the reaction CH3C(C)NH2* → CH2C(C)NH2* + H* on Co/Si-terminated CoSi2(110); rev-vdW-DF2 (remark: not checked against measurements); reaction energy relative to isolated adsorbed species, without coadsorbate interactions: 0.34 eV
reaction Zr(cyclo[C(CH3)CHCCHCH])(CH3O)(MeCp)(CH3)* → Zr(CH3O)(MeCp)(CH3)* + cyclo[C(CH3)CHCCHCH]* on Al-terminated D023-ZrAl3(110); RPBE//rev-vdW-DF2 (remark: this method puts whole depositions too far uphill); reaction energy relative to isolated adsorbed species, without coadsorbate interactions: 0.05 eV